Ge(C2H3O2)2(OH)4²⁻ ion in water solution, octahedral, singlet, ligand bound by 2 carboxyl O; ligand, in any protonation state: acetate by B3LYP-D4/C-PCM with no outer waters -> r(Ge–O_carboxyl) 2.099 Å, shortest Ge–OH bond length 1.844 Å, length of the longest germanium–hydroxide bond 1.871 Å